{"formula": "SnHgCu2S2Te2", "sg": "Fmm2, No. 42", "xc": "LDA", "volume [Å³/atom]": 24.4}